Simulation summary

crystal; case; theory; remark; result
SiHCl3 on an otherwise clean Mo(110) surface; molecular adsorption, coverage 0.89 nm⁻²; rev-vdW-DF2; "the same calculation in r2SCAN+rVV10 missed its lab check; at best metastable, as a reacted form is lower in r2SCAN+rVV10"; adsorption energy, defined as E(adsorbate/surface) − E(surface) − E(free adsorbate) -0.62 eV
SiF3N(CH3)2/RhSi(011) (MnP-type, Si-terminated, axes b < a < c); -; optB88-vdW//rev-vdW-DF2; the same calculation in rev-vdW-DF2 missed its lab check; "energy of adsorption (negative = exothermic) -0.96 eV; formation energy w.r.t. CH4(g), NH3(g), SiH4(g), HF(g) and H2(g) -3.74 eV"